Simulation summary

r2SCAN predicts that SmPtGe (Pnma) (remark: 4f moments left out) has a magnetization M of 0.0 μB/atom.